DFT results

Compound, Case, Method, Remark, E_segr vs the same defect in bulk RuAl (<0 = bound) [eV]
diffusion of the interstitial N along the coincidence interface of RuAl(110) with Ti(0001), "CSL-type match of 10:18 surface cells, in-plane rotation 5.3°, Ti strain -2.2% and -4.2%", r2SCAN meta-GGA, this method missed its lab check; an idealized interface; the defect probably lies lower away from the interface, -2.43
diffusion of the interstitial H along the coincidence interface of RuAl(110) with Ta-terminated WC-type TaN(0001), "domain-matched at 6:10 surface unit cells, 24.7° twist, TaN carrying strains of 1.6% and -0.5%", RPBE, the same calculation in r2SCAN missed its lab check; an idealized interface, -0.41
diffusion of the pair of substitutional Ag and a vacancy on Ru sites along the Σ3 (112)[1-10] symmetric tilt grain boundary in CsCl-type RuAl, -, RPBE, not checked against measurements, -0.69
diffusion of the Ru vacancy along the coincidence interface of RuAl(110) with O-terminated α-quartz SiO2(0001), "domain-matched at 10:6 surface unit cells, 0° twist, SiO2 carrying strains of 1.1% and -1%", DFT (PBEsol), the same calculation in r2SCAN missed its lab check; an idealized interface; not relaxed in its magnetic state; the interface was relaxed in a higher electronic state, -2.63